{"formula": "Cs2SiH6", "sg": "Fm-3m, No. 225", "case": "+1% uniaxial strain along [001]", "xc": "GAM", "E_strained − E_unstrained [meV per atom]": 0.069, "σ (uniaxial, tension positive) [GPa]": 0.208}
{"formula": "CoNi7Si2", "sg": "I4/mmm, No. 139", "xc": "r2SCAN", "remark": "not the ground state", "magnetic moment per atom [μB per atom]": 0.35}